Simulation summary

At the r²SCAN level, hexagonal Sn3Au6Sr2 (space group P-62m) shows a nearest neighbours (Au–Sn) of 2.67 Å and a nearest neighbours (Sr–Au) of 3.40 Å.
At the r²SCAN+rVV10 level, monoclinic ordered CsLiPSe3 (space group C2/m) shows a quadrupole coupling size (Li) of 0.152 MHz, a highest NQR line (Li) of 0.084 MHz, a field gradient Vzz (P) of 0.33 ×10²¹ V/m² and a field gradient's asymmetry (P) of 0.12.
According to r²SCAN, trigonal AlSiP (space group P3m1) has an electron mass (in the ab plane) of 0.37 m_e and an electron mass (along c) of 0.34 m_e.
At the r²SCAN level, hexagonal AlV2N (space group P63/mmc) shows a colour CIELAB (L*) of 75, a colour CIELAB (a*) of 2, a colour CIELAB (b*) of -2 and a colour CIELAB (C*) of 3.
At the r²SCAN level, tetragonal Ir4Ru4Ni (space group I4/mmm) shows a formation energy of 0.00 eV per atom.
According to r²SCAN+U, tetragonal Cu2GdKF8 (space group I422) has a volume of 13.9 Å³ per atom.
At the r²SCAN level, hexagonal In2CoZr6 (space group P-62m) shows a mean Bader charge (Zr) of 0.90 e, a mean Bader charge (Co) of -2.23 e and a mean Bader charge (In) of -1.59 e.
At the r²SCAN+rVV10 level, cubic Tl2SbCl6 (space group Fm-3m) shows a volume of 27.1 Å³ per atom.
At the r²SCAN level, orthorhombic EuLiGe2 (space group Pnma) shows an absorption of a small sphere in water (400 to 700 nm) of 12 μm²/μm³ and an absorption of a small sphere in water (700 to 1350 nm) of 6.9 μm²/μm³.
According to r²SCAN, monoclinic VNaCl2F4 (space group C2/m) has an electron density of states mass of 14 m_e, an effective density of conduction states at 300 K of 1.3e+21 per cm³, a distance to the next conduction band of 0.00 eV, a hole mass of 5.5 m_e, a hole density of states mass of 11 m_e and an effective density of valence states at 300 K of 9.2e+20 per cm³.
According to HSE06, monoclinic AlInZnTe2Se2 (space group C2) has a calculated band gap of 1.88 eV.
At the r²SCAN level, tetragonal Co2CaGe2 (space group I4/mmm) shows a bulk modulus of 86 GPa.
According to r²SCAN, tetragonal GaPd5Sc (space group P4/mmm) has an absorption of a small sphere in water (400 to 700 nm) of 11 μm²/μm³ and an absorption of a small sphere in water (700 to 1350 nm) of 5.8 μm²/μm³.
At the r²SCAN level, rhombohedral Ag2Pd6BAs (space group R-3) shows a colour CIELAB (L*) of 78, a colour CIELAB (a*) of -1, a colour CIELAB (b*) of 1 and a colour CIELAB (C*) of 1.
According to r²SCAN, orthorhombic In2ScLa3 (space group Ibam) has a resistivity times mean free path along worst axis of 64.6 ×10⁻¹⁶ Ω m² and a spin polarisation of current of 44 %.
At the r²SCAN+rVV10 shifted to the HSE06 gap level, rhombohedral K5HCl4 (space group R-3m) shows a refractive index at long wavelengths of 1.55, an electronic permittivity of 2.41, a refractive index at 589 nm of 1.57, a birefringence at long wavelengths of 0.000, a birefringence at 589 nm of 0.000 and a Abbe number of 39.
According to r²SCAN+rVV10, monoclinic Sn5TlBr12 (space group C2/m) has a states at the Fermi level of 0.30 per eV per atom.
At the r²SCAN level, Ca2In3Ge2 (space group Cmmm) shows an electrons per atom (filled shells, In 5s) of 1.3, a band centre from the Fermi level (filled shells, In 5s) of -4.89 eV, an electrons per atom (filled shells, In 5p) of 2.0, a band centre from the Fermi level (filled shells, In 5p) of -2.95 eV, an electrons per atom (filled shells, Ge 4s) of 1.5 and a band centre from the Fermi level (filled shells, Ge 4s) of -8.75 eV.
According to r²SCAN+rVV10, monoclinic Ni2NbS3 (space group P21/m) has a resistivity times mean free path along worst axis of 106 ×10⁻¹⁶ Ω m².
According to r²SCAN, tetragonal In6Dy11Si4 (space group I4/mmm) has a shear modulus of 44.9 GPa, a Young's modulus of 111 GPa, a Poisson ratio of 0.24, a density of 8.13 g/cm³, a hydrostatic bulk modulus of 71.6 GPa and a universal anisotropy index of 0.06.
According to r²SCAN, Ag2MgP2S6 (space group C2/c) has an elastic constant (C44) of 4.8 GPa, an elastic constant (C55) of 5.7 GPa, an elastic constant (C66) of 32.0 GPa, an elastic constant (C15) of -0.4 GPa, an elastic constant (C25) of 0.0 GPa and an elastic constant (C35) of 0.8 GPa.
According to HSE06, triclinic V6O5F19 (space group P1) has a calculated band gap of 3.53 eV.
At the r²SCAN+rVV10 level, triclinic Ag2BaTe2Se6 (space group P-1) shows an electrons per atom (filled shells, Te 5p) of 3.3, an electrons per atom (filled shells, Se 4p) of 4.7 and a band centre from the valence band top (filled shells, Se 4p) of -2.54 eV.
According to r²SCAN+rVV10, monoclinic SbTeSe4 (space group P2/m) has an electrons per atom (filled shells, Sb 5s) of 1.8, a band centre from the Fermi level (filled shells, Sb 5s) of -9.14 eV, an electrons per atom (filled shells, Sb 5p) of 2.5, an electrons per atom (filled shells, Te 5s) of 2.0, a band centre from the Fermi level (filled shells, Te 5s) of -11.76 eV and an electrons per atom (filled shells, Te 5p) of 3.2.